First-principles data

V₂Co₂Ir₂ZnAl in #115 by DFT-r2SCAN -> permittivity at 633 nm (ε1) 23, permittivity at 633 nm (ε2) 27
Ca5MgAg6 in Immm by DFT-r2SCAN -> permittivity at 633 nm (ε1) -12, permittivity at 633 nm (ε2) 6.9
Sr2Ir4GaSi3 in P-4m2 by DFT-r2SCAN -> permittivity at 633 nm (ε1) -2.5, permittivity at 633 nm (ε2) 17
CaRh2Sn in Fm-3m by DFT-r2SCAN -> permittivity at 633 nm (ε1) 4.0, permittivity at 633 nm (ε2) 12